Within r²SCAN, In in solid solution in NbC (space group Fm-3m) (Δμ$_{i}$ ≤ 0 and vacancy E$_{f}$ ≥ 0 as the only bounds on the rich limits, no limits from other compounds) (remark: this method missed its lab check; this route is in doubt) is found to have an equilibrium activation energy Q for diffusion via Nb vacancies in the Nb-rich limit, measured from its lowest-energy site of 7.16 eV, an activation energy for C-vacancy-mediated diffusion at equilibrium under Nb-rich conditions, referenced to the most stable site of 6.21 eV, an activation energy for Nb-vacancy-mediated diffusion at equilibrium under C-rich conditions, referenced to the most stable site of 7.10 eV and an equilibrium activation energy Q for diffusion via C vacancies in the C-rich limit, measured from its lowest-energy site of 6.40 eV.

Within optB86b-vdW on r²SCAN geometries, Zr in solid solution in NbN (space group P-6m2) (Δμ$_{i}$ ≤ 0 and vacancy E$_{f}$ ≥ 0 as the only bounds on the rich limits, no limits from other compounds) (remark: the same calculation in r2SCAN missed its lab check) is found to have an equilibrium activation energy Q for diffusion via Nb vacancies in the Nb-rich limit, measured from its lowest-energy site of 6.45 eV and an activation energy for Nb-vacancy-mediated diffusion at equilibrium under N-rich conditions, referenced to the most stable site of 3.78 eV.

Dissolved Rh in NbSi2 (space group P6222) (rich limits set by the pure elements or spontaneous vacancies, ignoring other compounds) was studied in RPBE on r²SCAN geometries (remark: the same calculation in r2SCAN missed its lab check; this route is in doubt), where its equilibrium activation energy Q for diffusion via Nb vacancies in the Nb-rich limit, measured from its lowest-energy site equals 8.62 eV and its activation energy for Nb-vacancy-mediated diffusion at equilibrium under Si-rich conditions, referenced to the most stable site equals 6.36 eV.

Ga in solid solution in Nb$_{2}$N (space group P-31m) (Δμ$_{i}$ ≤ 0 and vacancy E$_{f}$ ≥ 0 as the only bounds on the rich limits, no limits from other compounds) was studied in RPBE on r²SCAN geometries (remark: the same calculation in r2SCAN missed its lab check), where its equilibrium activation energy Q for diffusion via Nb vacancies in the Nb-rich limit, measured from its lowest-energy site equals 5.27 eV and its activation energy for Nb-vacancy-mediated diffusion at equilibrium under N-rich conditions, referenced to the most stable site equals 4.05 eV.